tetragonal Zr₅MnSb₂ in I4/mcm, no. 140, (101) face, 12.2-Å-thick slab | DFT (LDA) | mean density of states in a window of roughly ±0.2 eV centred on E_F: 1.085 states/eV per atom | DOS spin polarization near E_F: 5.79 % | max. atomic spin moment m_s: 1.120 μB